DFT results

MgPd2Pb (space group Fm-3m) by DFT (r2SCAN) → net magnetic moment μ 0.00 μB/atom
α-PbO2-type magnesium fluoride by DFT (r2SCAN) → net magnetic moment μ 0.00 μB/atom
bismuth selenoiodide (BiSeI) (space group P3m1) by r²SCAN+rVV10 → net magnetic moment μ 0.00 μB/atom
Ba4Al2Hf2O11 (space group R-3m) by DFT (r2SCAN) → net magnetic moment μ 0.00 μB/atom
H-lanthanum borate (space group P21/m) by r²SCAN+rVV10 → net magnetic moment μ 0.00 μB/atom
RbBa3(N3)Te3 (space group P21/m) by DFT (r2SCAN) → net magnetic moment μ 0.00 μB/atom
BaLa4Cu5O15 (space group P4/m) by DFT (r2SCAN) → net magnetic moment μ 0.00 μB/atom
Sc2Co3Si5 (space group P4/mnc) by DFT (PBEsol) → net magnetic moment μ 0.00 μB/atom
InSnF3 (space group R-3) by optB86b-vdW → net magnetic moment μ 0.00 μB/atom
TlBi2CuSe4 (space group R3m) by DFT (r2SCAN) → net magnetic moment μ 0.00 μB/atom
copper thiophosphate (Cu3PS4) (space group Pmn21) by r²SCAN+rVV10 → net magnetic moment μ 0.00 μB/atom
BaBe3O4 (space group R3) by DFT (r2SCAN) → net magnetic moment μ 0.00 μB/atom
germanium monoxide (GeO) (space group P21/c) by DFT (r2SCAN) → net magnetic moment μ 0.00 μB/atom
Th2CN (space group I41/amd) by DFT (PBE) → net magnetic moment μ 0.00 μB/atom
Hf3Nb2B6 (space group Cmmm) by DFT (r2SCAN) → net magnetic moment μ 0.00 μB/atom
Cs2CdS2 (space group I4/mmm) by r²SCAN+rVV10 → net magnetic moment μ 0.00 μB/atom
TaPt5Si (space group P4/nmm) by DFT (r2SCAN) → net magnetic moment μ 0.00 μB/atom
spinel magnesium indium sulfide by r²SCAN+rVV10 → net magnetic moment μ 0.00 μB/atom
Li3AgRe4O8F16 (space group Pmm2) by r²SCAN+rVV10 → net magnetic moment μ 0.00 μB/atom
half-Heusler VNiSb by DFT (r2SCAN) → net magnetic moment μ 0.67 μB/atom
MgBe2N2 (space group P-3m1) by DFT (r2SCAN) → net magnetic moment μ 0.00 μB/atom
NbMoAs2S4 (space group P2/m) by DFT (r2SCAN) → net magnetic moment μ 0.00 μB/atom
MgAu4 (space group I4/m) by DFT (r2SCAN) → net magnetic moment μ 0.00 μB/atom
tetragonal silver tetraiodomercurate by DFT (r2SCAN) → net magnetic moment μ 0.00 μB/atom